{"compound": "Sr2Zn2P3", "space_group": "C2/m", "method": "GW (G0W0@r²SCAN)", "theoretical band gap [eV]": 1.04}
{"compound": "Zr2RuPtSb2", "space_group": "I-42d", "method": "DFT (r2SCAN)", "r2SCAN gap without the coupling [eV]": 1.43}